Computed values

We ran DFT (r2SCAN) on KMn4AsS3 (Amm2, #38) and found that its formation energy is -0.98 eV per atom.
When Mn12Ge4N3 (P4/m, #83) is calculated with DFT (r2SCAN), the largest atomic moment is 3.33 μB, the magnetisation is 0.00 T, the size of the spin polarisation at Fermi level is 0.0 % and the lead of parallel spins over the best other order is -172 meV per magnetic atom.
When MnOsO4 (P2/c) is calculated with r²SCAN+U, the largest atomic moment is 3.94 μB, the magnetisation is 0.53 T, the size of the spin polarisation at Fermi level is 44 % and the lead of parallel spins over the best other order is -138.4 meV per magnetic atom.
When rhombohedral YOCl is calculated with rev-vdW-DF2, the theoretical band gap is 4.23 eV.
When Na2Te (Fm-3m, #225) is calculated with DFT-PBE, the magnetic moment is 0.00 μB per atom.
When BaThTi2O6 (Pmc21, #26) is calculated with r²SCAN+U, the magnetic moment is 0.00 μB per atom.
We ran r²SCAN+U on MgMnV4O6 (P3m1, #156) and found that its volume is 10.1 Å³ per atom.
We ran r²SCANh on Ac2SeF4 (P4mm, #99) and found that its volume is 20.9 Å³ per atom.
As measured, FeB (Pnma) has a saturation moment per atom of 0.56 μB (FeB type, bulk magnetic measurements). We ran DFT (r2SCAN) on B27 FeB and found that its magnetic moment is 0.00 μB per atom.
When LuBi2O4Br (P4/mmm, #123) is calculated with DFT-PBE, the magnetic moment is 0.00 μB per atom.
We ran DFT (r2SCAN) on CoNiBe2 (P4/mmm) and found that its magnetic moment is 0.00 μB per atom.
When K6Ti2S9 (P2, #3) is calculated with r²SCAN+rVV10, the magnetic moment is 0.00 μB per atom.
When Eu2TiTaO6 (P4/mmm, #123) is calculated with DFT (r2SCAN), the formation energy is -3.29 eV per atom.
When TbLuCF2 (P3m1, #156) is calculated with DFT-PBEsol (remark: 4f levels left out), the theoretical least direct gap is 1.22 eV.
When Ta2MoOs (Fm-3m, #225) is calculated with DFT (r2SCAN), the volume is 16.2 Å³ per atom.
When TlCdO2Cl (C2/m, #12) is calculated with hybrid DFT (HSE06), the theoretical band gap is 1.62 eV.
When SrCuO2I (Cmcm, #63) is calculated with hybrid DFT (HSE06), the theoretical band gap is 0.97 eV.
When Heusler Co2MnSb (Fm-3m) (transition: Curie) is calculated with PBE disordered spins, mean field, the mean-field Curie temperature from disordered spins is 950 K.
In the lab, As2O3 (phase not stated) shows a formation enthalpy of -656.8 kJ/mol. We ran r²SCAN+rVV10 on As2O3 (C2, #5) and found that its formation energy is -1.28 eV per atom.
When Ba4MnO5 (Pmmn) is calculated with r²SCAN+U, the density is 5.90 g/cm³ and the energy above competing phases is 26 meV/atom.
We ran r²SCAN+rVV10 on SrC2O2N2 (P21/c, #14) and found that its bulk modulus is 89 GPa.
In experiments on BaGa2GeSe6 (R3), the band gap is 2.81 eV. We ran GW (G₀W₀@r²SCAN) on BaGa2GeSe6 (P1) and found that its theoretical band gap is 3.20 eV.
We ran DFT-PBE on V5Re2B8 (Immm, #71) and found that its formation energy is -0.69 eV per atom.
We ran r²SCAN+U on NaFeMo2O8 (C2/c) and found that its formation energy is -1.95 eV per atom.
When ZnAl2Se4 (I-4) is calculated with a fit to the RPA's screening (on r²SCAN's bands), the inverse range of the screening is 1.20 Å⁻¹.
When CsNiPO4 (Pna21, #33) is calculated with r²SCAN+U, the theoretical band gap is 3.50 eV.
Experiment gives FeOF (P42/mnm) an ordered moment of 4.8 μB (for Fe, 4.2 K). When FeOF (P21/c, #14) is calculated with hybrid DFT (HSE06), the largest atomic moment is 3.85 μB and the magnetisation is 0.00 T.
When NaBiF4 (P4/mmm) is calculated with hybrid DFT (HSE06), the theoretical band gap is 5.02 eV.
When K2W3O9 (P4/mmm) is calculated with DFT (r2SCAN), the volume is 12.6 Å³ per atom.
Experiment gives CdGeO3 (diopside type, C2/c) a density of 5.7 g/cm³ (direct density measurement). We ran DFT (r2SCAN) on CdGeO3 (I-4, #82) and found that its density is 4.93 g/cm³, its energy above competing phases is 97 meV/atom and its cohesive energy is 4.24 eV/atom.
We ran r²SCAN+D4 on P4O8 (C2/c, #15) and found that its magnetic moment is 0.00 μB per atom.
When Mn6Ir2N (P4/mmm) (double counting: fixed, kelvin: 600) is calculated with PBEsol+DMFT at 600 K with a fixed double counting, paramagnetic, the paramagnet's gap by DMFT is 0.0 eV, the paramagnet's largest lasting local moment along one axis by DMFT is 2.3 μB and the largest instantaneous local moment along one axis by DMFT is 2.94 μB.